Simulation summary

| formula | symmetry | method | bulk modulus under hydrostatic pressure [GPa] |
|---|---|---|---|
| Mg3NF3 | Pm-3m, cubic | r²SCAN, under hydrostatic pressure | 119 |